DFT results

Ga-Zn-O in the amorphous phase (Ga:Zn at. ratio 5:1), O atom (neighbours Ga at 1.82 Å (which has 4 O), Ga at 1.83 Å (4 O), Zn at 2.11 Å (5 O); 2.65 Å from the defect) at an O vacancy (charge +2; the missing O was bonded to 3 Ga; nearest metals Ga at 2.3 Å, Ga at 2.3 Å, Ga at 2.6 Å, Ga at 2.8 Å and Ga at 3.5 Å), 1 eV broadening, energy scale calibrated to ZnO's measured peak
functional: LAK with a full core hole on r²SCAN geometries
remark: such values missed their lab check; a learned potential made the glass
photon energy at which the O K-edge absorption cross section first reaches 0.25 Mb: 532.13 eV
O K-edge absorption centroid position in the 528–548 eV window: 538.59 eV
position of the 1st of 2 absorption peaks at the O K edge: 533.9 eV
energy position of oxygen K-edge XANES peak 2 of 2: 541.6 eV

one additional Br atom incorporated in an amorphous Ta₂N matrix, in one cell, at the highest saddle of the easiest endless path, with nearby atoms Ta 2.47, Ta 2.51, Ta 2.52, Ta 2.56, Ta 2.58, Ta 2.76 Å away
functional: r2SCAN
remark: a learned potential made the glass
QTAIM charge on Br: -0.97 e
approximate partial molar volume of bromine (per atom): 26.6 Å3
max. host atom displacement (Ta moves most): 0.92 Å

ZnGaInO₄, recoiling O atom, layered, Ga/Zn-ordered structure, axes b < a < c, bonded to 1 Ga and 3 In, 182-atom cell at 0 K, kicked about 3° off [-100], 28° from pointing at a bonded neighbour, on a line that passes 1.1 Å from the In atom 2.0 Å ahead, one trajectory after a recoil of 22.6 eV
functional: r²SCAN molecular dynamics
remark: may be off, as a trajectory didn't conserve energy well; may depend on the k-points and the cell's size
PE at 311.6 fs, referenced to the perfect lattice: 11.58 eV

zincblende AlN with 16.7% Y cation substitution, stress-free, one quasi-random Al40Y8N48 cell
functional: HSE06 on r²SCAN+rVV10 geometries
remark: not checked against measurements
energy relative to the wurtzite phase: 141.5 meV per formula unit

baddeleyite (ZrO₂), substitutional vanadium on the Zr site, net spin 0 μB at charge +1 and 1 μB at charge 0
functional: HISS
remark: such barriers missed their lab check, and real ones can be far lower
Marcus-theory energy barrier to electron capture, initial charge +1: 1.80 eV

GaF₃(011̄2) with one added GaF₃ unit, reaction Ga(NMe2)2* + F* → GaF(NMe2)2(g) at the added Ga atom (originally bonded to 6 F), 2.01 nm² cell
functional: ωB97M-V//r²SCAN+rVV10
remark: not checked against measurements; a state may be metastable
desorption energy of the etching product: 4.29 eV

alpha-cristobalite SiO₂ (101) surface carrying 4.9 × 10¹⁴ single silanols/cm², band of the O-H stretch of OH bonded to Hf (the 2nd highest in wavenumber of 3 such; one mode per cell) at the reacting site before the step Hf-O-H* + SiMe3(NMe2) → Hf-O-SiMe3* + HNMe2 (earlier: HfCl4 binds at O-H and loses Cl as HCl, then H2O replaces the grafted group's Cl with OH, releasing HCl (three times)), 1.6 nm² cell
functional: rev-vdW-DF2
remark: not checked against measurements
IR intensity per cell with the field normal to the surface: 0.7 km/mol

Al₇BN₈ [Cm], Taᵢ, an ordered alloy
functional: r²SCAN with HSE06 band edges
remark: a lower state may be missing; the guest may have taken a host atom's site; an unsure finite-size correction
ZPL (h⁺ capture at q = +2): 2.70 eV
Franck–Condon shift for hole capture at charge +2: 0.68 eV
⟨ħω⟩ (h⁺ capture, initial q = +2): 90 meV
lower bound on the HR factor for hole capture at charge +2: 7.5
classical hole capture barrier (q = +2): 1.51 eV
emission bandwidth at 300 K for hole capture by a center of charge +2: 0.60 eV